DFT results

| crystal | symmetry | case | functional | remark | result |
|---|---|---|---|---|---|
| Na2TiCrS4 | P2/m | - | PBEsol+DMFT | - | highest long-lived on-site d-electron moment in the paramagnetic (PM) phase 3.270 μB; maximum instantaneous local moment of a d shell 3.474 μB |
| VRuPtAu | Pmmm | - | PBEsol+DMFT | - | highest long-lived on-site d-electron moment in the paramagnetic (PM) phase 0.730 μB; maximum instantaneous local moment of a d shell 1.998 μB; quasiparticle mass renormalization 1.536 |
| Hf2TiSe3Te3 | P3m1 | under 0.5 GPa | PBEsol+DMFT | - | highest long-lived on-site d-electron moment in the paramagnetic (PM) phase 0.114 μB; maximum instantaneous local moment of a d shell 1.529 μB; quasiparticle mass renormalization 1.091 |
| Mn3Ir | Pm-3n | - | PBEsol+DMFT | not the ground state | highest long-lived on-site d-electron moment in the paramagnetic (PM) phase 3.621 μB; maximum instantaneous local moment of a d shell 3.777 μB |
| NiWO4 | P2/c | +1.5% biaxial strain in the (100) plane | PBEsol+DMFT | not the ground state | highest long-lived on-site d-electron moment in the paramagnetic (PM) phase 1.858 μB; maximum instantaneous local moment of a d shell 1.901 μB |
| Co3Ag2Ru3 | P3m1 | with the lattice vectors of Co3Ag2Cu3 | PBEsol+DMFT | - | highest long-lived on-site d-electron moment in the paramagnetic (PM) phase 0.725 μB; maximum instantaneous local moment of a d shell 1.656 μB; quasiparticle mass renormalization 1.704 |
| NbPtAl2 | P4/mmm | -1.5% uniaxial strain parallel to [001] | PBEsol+DMFT | - | highest long-lived on-site d-electron moment in the paramagnetic (PM) phase 0.124 μB; maximum instantaneous local moment of a d shell 1.709 μB; quasiparticle mass renormalization 1.084 |
| Sn2TiSe4Te2 | C2/m | under 1.5 GPa | PBEsol+DMFT | - | highest long-lived on-site d-electron moment in the paramagnetic (PM) phase 0.057 μB; maximum instantaneous local moment of a d shell 1.473 μB; quasiparticle mass renormalization 1.036 |
| RuAl5 | P-3m1 | - | PBEsol+DMFT | - | highest long-lived on-site d-electron moment in the paramagnetic (PM) phase 0.085 μB; maximum instantaneous local moment of a d shell 1.442 μB; quasiparticle mass renormalization 1.074 |
| TiO | P-62m | - | PBEsol+DMFT | - | highest long-lived on-site d-electron moment in the paramagnetic (PM) phase 0.024 μB; maximum instantaneous local moment of a d shell 1.476 μB; quasiparticle mass renormalization 1.215 |
| VIrSi | F-43m | - | PBEsol+DMFT | - | highest long-lived on-site d-electron moment in the paramagnetic (PM) phase 0.000 μB; maximum instantaneous local moment of a d shell 1.792 μB |
| CuSiO3 | Pmma | - | PBEsol+DMFT | not the ground state | highest long-lived on-site d-electron moment in the paramagnetic (PM) phase 0.856 μB; maximum instantaneous local moment of a d shell 0.936 μB |
| ZrTi2CuO | I4/mcm | with the lattice vectors of ZrTi2PdO | PBEsol+DMFT | - | highest long-lived on-site d-electron moment in the paramagnetic (PM) phase 0.311 μB; maximum instantaneous local moment of a d shell 1.628 μB; quasiparticle mass renormalization 1.306 |
| Ti2Co | I4/mmm | under 8 GPa | PBEsol+DMFT | - | highest long-lived on-site d-electron moment in the paramagnetic (PM) phase 0.283 μB; maximum instantaneous local moment of a d shell 1.649 μB; quasiparticle mass renormalization 1.375 |
| BaFe2SbAs | I4mm | - | PBEsol+DMFT | - | highest long-lived on-site d-electron moment in the paramagnetic (PM) phase 0.595 μB; maximum instantaneous local moment of a d shell 1.877 μB; quasiparticle mass renormalization 1.736 |
| RuPt2AuAl2 | P-4m2 | - | PBEsol+DMFT | - | highest long-lived on-site d-electron moment in the paramagnetic (PM) phase 0.641 μB; maximum instantaneous local moment of a d shell 1.719 μB; quasiparticle mass renormalization 1.490 |
| HfRh2Ga | Immm | - | PBEsol+DMFT | - | highest long-lived on-site d-electron moment in the paramagnetic (PM) phase 0.020 μB; maximum instantaneous local moment of a d shell 1.204 μB; quasiparticle mass renormalization 1.056 |
| Ba2ScRuO6 | Fm-3m | - | PBEsol+DMFT | not the ground state | highest long-lived on-site d-electron moment in the paramagnetic (PM) phase 2.312 μB; maximum instantaneous local moment of a d shell 2.636 μB |
| Nb3W5 | Im-3m | with the lattice vectors of V3W5 | PBEsol+DMFT | - | highest long-lived on-site d-electron moment in the paramagnetic (PM) phase 0.083 μB; maximum instantaneous local moment of a d shell 1.691 μB; quasiparticle mass renormalization 1.020 |
| ordered Hf0.8Ti0.2S1.2Se0.8 | P3m1 | -1% uniaxial strain parallel to [1-100] | PBEsol+DMFT | - | highest long-lived on-site d-electron moment in the paramagnetic (PM) phase 0.000 μB; maximum instantaneous local moment of a d shell 1.434 μB |
| HfNb2Te6 | P-31m | - | PBEsol+DMFT | - | highest long-lived on-site d-electron moment in the paramagnetic (PM) phase 0.265 μB; maximum instantaneous local moment of a d shell 1.785 μB; quasiparticle mass renormalization 1.159 |
| D022-Mn3Ga | I4/mmm | -1% uniaxial strain parallel to [001] | PBEsol+DMFT | - | highest long-lived on-site d-electron moment in the paramagnetic (PM) phase 2.905 μB; maximum instantaneous local moment of a d shell 3.251 μB |
| Sr2Rh3Al | R-3m | - | PBEsol+DMFT | - | highest long-lived on-site d-electron moment in the paramagnetic (PM) phase 0.050 μB; maximum instantaneous local moment of a d shell 1.075 μB; quasiparticle mass renormalization 1.131 |
| W2AlRh | Pmm2 | - | PBEsol+DMFT | - | highest long-lived on-site d-electron moment in the paramagnetic (PM) phase 0.052 μB; maximum instantaneous local moment of a d shell 1.245 μB; quasiparticle mass renormalization 1.026 |
| CoPdCu2N | P4/mmm | -4.5% (001) biaxial strain, out-of-plane dimension fixed | PBEsol+DMFT | doubtful: differences from other cells or methods may come from unequal k-meshes, smearings or other settings | highest long-lived on-site d-electron moment in the paramagnetic (PM) phase 1.315 μB; maximum instantaneous local moment of a d shell 1.667 μB |
| Sn4TiS4Se6 | P3m1 | - | PBEsol+DMFT | - | highest long-lived on-site d-electron moment in the paramagnetic (PM) phase 0.041 μB; maximum instantaneous local moment of a d shell 1.426 μB |
| NbGa3 | I4/mmm | +0.8% uniaxial strain parallel to [001] | PBEsol+DMFT | - | highest long-lived on-site d-electron moment in the paramagnetic (PM) phase 0.089 μB; maximum instantaneous local moment of a d shell 1.713 μB; quasiparticle mass renormalization 1.086 |
| LiVTe2 | P63/mmc | - | PBEsol+DMFT | - | highest long-lived on-site d-electron moment in the paramagnetic (PM) phase 0.429 μB; maximum instantaneous local moment of a d shell 2.095 μB |
| HfW2MoSi4 | Pm | - | PBEsol+DMFT | - | highest long-lived on-site d-electron moment in the paramagnetic (PM) phase 0.145 μB; maximum instantaneous local moment of a d shell 1.738 μB; quasiparticle mass renormalization 1.047 |
| NiCuTe | P4/nmm | - | PBEsol+DMFT | - | highest long-lived on-site d-electron moment in the paramagnetic (PM) phase 0.070 μB; maximum instantaneous local moment of a d shell 0.934 μB; quasiparticle mass renormalization 1.244 |
| TiVZn4 | F-43m | - | PBEsol+DMFT | not the ground state | highest long-lived on-site d-electron moment in the paramagnetic (PM) phase 2.285 μB; maximum instantaneous local moment of a d shell 2.880 μB |
| V2Mn3Si | R-3m | - | PBEsol+DMFT | - | highest long-lived on-site d-electron moment in the paramagnetic (PM) phase 1.071 μB; maximum instantaneous local moment of a d shell 2.258 μB; quasiparticle mass renormalization 2.159 |